orthorhombic CoVZr2H6(010) slab [Amm2, No. 38], film 7.2 angstroms in thickness / GGA-PBE / distance between the film's outermost nuclei: 5.780 Å / shortest distance between two atoms: 1.591 Å
orthorhombic ordered Sr0.5Ca0.5H2(100) slab [Pmn2_1, No. 31], film 9.3 angstroms in thickness / GGA-PBE / distance between the film's outermost nuclei: 8.434 Å / shortest distance between two atoms: 2.160 Å
cubic KBH4 [F-43m], (110) surface, 9.5 Å film / GGA-PBE / distance between the film's outermost nuclei: 8.966 Å / shortest distance between two atoms: 1.227 Å
LaH3 [Fm-3m], (110) surface, 11.7 Å film / GGA-PBEsol / distance between the film's outermost nuclei: 10.18 Å / shortest distance between two atoms: 2.224 Å
body-centered cubic K(110) slab, film 3.7 angstroms in thickness / GGA-PBEsol / distance between the film's outermost nuclei: 0.000 Å
hcp Cd(10-11) slab, film 7.1 angstroms in thickness / GGA-PBE (remark: doubtful: the cells may differ in a second way, such as a distortion that only some of them made, so their differences needn't come from the stated change) / distance between the film's outermost nuclei: 5.620 Å
α-MgH2(100) slab, film 11.2 angstroms in thickness / GGA-PBEsol / distance between the film's outermost nuclei: 10.95 Å / shortest distance between two atoms: 1.883 Å
tetragonal LaB5P(110) slab [P4mm, No. 99], film 11.9 angstroms in thickness / GGA-PBE (remark: doubtful: the cells may differ in a second way, such as a distortion that only some of them made, so their differences needn't come from the stated change) / distance between the film's outermost nuclei: 11.41 Å
orthorhombic HFeSe2(010) slab [Pnnm, No. 58], film 8.9 angstroms in thickness / GGA-PBE / distance between the film's outermost nuclei: 8.601 Å / shortest distance between two atoms: 1.528 Å
LiAsSe2 [C2/m], (110) surface, 21.6 Å film / GGA-PBEsol / distance between the film's outermost nuclei: 19.37 Å
CaH2 [Fm-3m], (110) surface, 22.8 Å film / GGA-PBEsol / distance between the film's outermost nuclei: 20.94 Å / shortest distance between two atoms: 2.227 Å
tetragonal RhLi4H4(001) slab [I4/m, No. 87], film 6.1 angstroms in thickness / GGA-PBEsol / distance between the film's outermost nuclei: 4.053 Å / shortest distance between two atoms: 1.695 Å
Rb2KScH6 [Fm-3m], (110) surface, 13.0 Å film / GGA-PBE / distance between the film's outermost nuclei: 11.77 Å / shortest distance between two atoms: 1.950 Å
hexagonal GdH3O3(0001) slab [P6_3/m, No. 176], film 5.4 angstroms in thickness / GGA-PBE / distance between the film's outermost nuclei: 4.952 Å / shortest distance between two atoms: 0.972 Å
rock-salt NiO(001) slab, film 4.2 angstroms in thickness / GGA-PBE (remark: not the ground state) / distance between the film's outermost nuclei: 2.073 Å
orthorhombic HInO2(100) slab [Pmn2_1, No. 31], film 6.6 angstroms in thickness / GGA-PBEsol / distance between the film's outermost nuclei: 5.332 Å / shortest distance between two atoms: 1.063 Å
rock-salt CsCl(001) slab, film 6.9 angstroms in thickness / GGA-PBEsol / distance between the film's outermost nuclei: 3.417 Å
cubic KH(001) slab [Fm-3m, No. 225], film 11.2 angstroms in thickness / GGA-PBEsol / distance between the film's outermost nuclei: 8.416 Å
stishovite (SiO2) [P42/mnm], (001) surface, 5.4 Å film / GGA-PBEsol (remark: doubtful) / distance between the film's outermost nuclei: 6.064 Å
In [Fm-3m], (001) surface, 7.2 Å film / GGA-PBE / distance between the film's outermost nuclei: 4.699 Å / shortest distance between two atoms: 3.347 Å
orthorhombic CoZrH3(100) slab [Cmcm, No. 63], film 3.5 angstroms in thickness / GGA-PBE / distance between the film's outermost nuclei: 2.232 Å / shortest distance between two atoms: 1.648 Å
trigonal Li2RbH3(11-20) slab [P-3m1, No. 164], film 10.0 angstroms in thickness / GGA-PBE (remark: doubtful: the cells may differ in a second way, such as a distortion that only some of them made, so their differences needn't come from the stated change) / distance between the film's outermost nuclei: 13.14 Å / shortest distance between two atoms: 1.766 Å
cubic OsCa2H6(111) slab [Fm-3m, No. 225], film 12.4 angstroms in thickness / GGA-PBEsol / distance between the film's outermost nuclei: 10.32 Å / shortest distance between two atoms: 1.715 Å
hexagonal PbHCl(11-20) slab [P6_3/mmc, No. 194], film 7.8 angstroms in thickness / GGA-PBEsol / distance between the film's outermost nuclei: 5.740 Å / shortest distance between two atoms: 1.967 Å
cubic SrH2(311) slab [Fm-3m, No. 225], film 10.6 angstroms in thickness / GGA-PBE / distance between the film's outermost nuclei: 9.592 Å / shortest distance between two atoms: 2.305 Å
LiAgH3 [R3c], (11-20) surface, 7.5 Å film / GGA-PBE / distance between the film's outermost nuclei: 6.999 Å / shortest distance between two atoms: 1.694 Å
tetragonal Ca3H2I4(100) slab [I4/mmm, No. 139], film 8.9 angstroms in thickness / r²SCAN / distance between the film's outermost nuclei: 9.447 Å / shortest distance between two atoms: 2.152 Å
tetragonal Mg3H2Cl4(100) slab [I4/mmm, No. 139], film 3.6 angstroms in thickness / GGA-PBEsol / distance between the film's outermost nuclei: 3.258 Å / shortest distance between two atoms: 1.684 Å
tetragonal CsHF2(100) slab, film 9.2 angstroms in thickness / GGA-PBEsol / distance between the film's outermost nuclei: 7.370 Å / shortest distance between two atoms: 1.095 Å
orthorhombic YbH2(110) slab, film 7.4 angstroms in thickness / GGA-PBEsol / distance between the film's outermost nuclei: 7.375 Å / shortest distance between two atoms: 2.113 Å
monoclinic NaOH(010) slab, film 8.4 angstroms in thickness / GGA-PBEsol / distance between the film's outermost nuclei: 7.881 Å / shortest distance between two atoms: 0.974 Å
Ca3SnH2 [Cmcm], (110) surface, 20.7 Å film / GGA-PBEsol / distance between the film's outermost nuclei: 19.50 Å / shortest distance between two atoms: 2.164 Å